DFT results

Pd₆Ag₂B in Fm3̄m / r²SCAN / electronic density of states near the Fermi level (within about 0.2 eV) 0.369 states/eV per atom
SnSe in P63/mmc / r²SCAN / electronic density of states near the Fermi level (within about 0.2 eV) 0.162 states/eV per atom / average band velocity magnitude at EF 5.834 10⁵ m/s / E − E(I4/mmm) 59.14 meV/atom
K2VCl3F in Immm, spins alternating (001) planes / r²SCAN / max. atomic spin moment ms 2.655 μ_B / energy relative to the solution obtained from ferromagnetic initial spins 0.20 meV per V atom
Ir₃Pd in Pmmn, cell parameters taken from Co₃Pd / PET-OMat-S (machine-learned potential) / B0 744 GPa
Zr3PtNiMnAl3 in P-6 / GGA-PBEsol / enthalpy of formation -0.7 eV/atom
LiScNbCoCu₂Al₃ in Pm / DFT-LDA / computed bandgap 0.0 eV
InAlS₃ in R3c / GGA-PBEsol / elastic constant C13 51.88 GPa / elastic constant C33 137.4 GPa / elastic constant C44 34.04 GPa / Poisson's ratio from the Hill-averaged bulk and shear moduli 0.306 / isotropic aggregate VP 5.847 km/s / shear sound speed (polycrystalline) 3.091 km/s
Hg₃ZnS₂Te₂ in P3m1, +1.2% biaxial strain parallel to (0001) / Stillinger-Weber (force field) / average volume per atom 28 Å^3/atom
Sn₄SiCGe₄ in P1, -0.5% biaxial strain parallel to (001) / GGA-PBEsol / elastic strain energy 0.573 meV/atom / average of the two in-plane principal stresses (tension taken as positive) -0.660 GPa
RbKCu₂C₄ in P4̄m2, pressurized to 4 GPa / DFT-LDA / conduction-band effective mass 0.32 m0
ZrNb₂Mn₃ in I4/mmm / r²SCAN / density ρ 8.296 g cm⁻³ / nearest-neighbor distance averaged over all atoms 2.663 Å / lattice parameter along the a axis 4.367 Å / cell length c 18.55 Å / average distance from the Zr site to its 8 nearest neighbors 2.690 Å
TaOsAgO6 in P312 / GGA-PBEsol / average volume per atom 12 Å^3/atom
C₁₅H₇Cl₂N₄O₂ in P2₁/c, pressurized to 0.5 GPa / r2SCAN+D3(BJ) (remark: without LO-TO splitting) / ω_max(Γ) 3261 cm-1
CaPb2Te3 in Immm / r²SCAN / largest Ca–ligand distance in the first coordination shell 3.247 Å
Sc₂Pd₄ZnIn in C2 / GGA-PBEsol / electronic density of states near the Fermi level (within about 0.4 eV) 0.551 states/eV per atom / energy difference ΔE with respect to the R3̄m ordered configuration -1.838 meV/atom
Ag₈Ni in I4/mmm, +3% biaxial strain parallel to (001) / DFT-LDA (remark: doubtful) / electronic density of states near the Fermi level (within about 0.2 eV) 0.347 states/eV per atom
Mn₂Co₅Pt in P4mm, +1% biaxial strain parallel to (110) / r²SCAN / magnetic moment per atom 2.1 Bohr magnetons per atom
Rb3CoH6 in Fm-3m, +1.2% biaxial strain in the (111) plane / GGA-PBEsol / average volume per atom 15 Å^3/atom
ZnO2 in I41/amd / DFT-LDA / average volume per atom 11 Å^3/atom
CuNbO₃ in P2₁/c / HSE12s / absorption edge at α = 10 μm⁻¹ 2.471 eV / R(589 nm) 26.01 % / real part of the complex refractive index at 589 nm 3.082 / k (589 nm) 0.004 / real part of the complex refractive index at 193 nm 2.706 / k (193 nm) 1.032
Mo3Cu in Pm-3n / HSE / computed bandgap 0.0 eV
Hg₂Zn₅S₇ in I4̄m2 / HSE / average volume per atom 22 Å^3/atom
Ba₆NiAu in P3̄1c / PET-OMat-S (machine-learned potential) / B0 11 GPa
KClF6 in R-3m, +0.8% biaxial strain in the (11-20) plane / GGA-PBEsol / average volume per atom 16 Å^3/atom
Pb₄ZnS₅ in I4 / r²SCAN / conduction-band effective mass 0.28 m0
Au₄InSb₃ in Cmmm, +1.5% biaxial strain parallel to (010) / MACE-MPA-0 (machine-learned potential) / average volume per atom 24 Å^3/atom
Sn₂Ge₃Se₅ in Immm, -3% biaxial strain parallel to (001) / vdW-DF2 / average volume per atom 27 Å^3/atom
magnesium telluride (MgTe) in F4̄3m / GGA-PBEsol / direction-averaged hole mass mh (harmonic mean) 0.405 m0 / Voigt–Reuss–Hill shear modulus 11.61 GPa / polycrystalline Young's modulus (Hill) 31.49 GPa / elastic constant C11 45.80 GPa / elastic constant C12 31.96 GPa
NbMoSe₄ in P3̄m1, +1.5% [112̄0] uniaxial strain / DFT-LDA / electronic density of states near the Fermi level (within about 0.4 eV) 0.404 states/eV per atom
KYIn₂Cl₆ in R3, R3 atomic arrangement with 70% mixed pairs / WC (remark: doubtful: it includes the strain energy of another functional's geometry) / enthalpy of formation -1.8 eV/atom
Ba₃ZrTi₂O₉ in Amm2 / DD-RSH-CAM / computed bandgap 4.5 eV
TaMo3S8 in Imm2 / GFN1-xTB (tight binding) (remark: doubtful: it relaxed to a cell whose proportions differ from the given one's by over 8%) / average volume per atom 17 Å^3/atom